At the BLYP level, cubic ordered CdTe0.25Se0.75 (P-43m) (remark: doubtful: it includes the strain energy of another functional's geometry) shows an energy of mixing from CdTe and CdSe in the F-43m structure of 11.22 meV/atom.
According to rev-vdW-DF2, the (110) surface of PtGa4 (Ccce) (5.0 Å film) has a work function of 4.5 eV.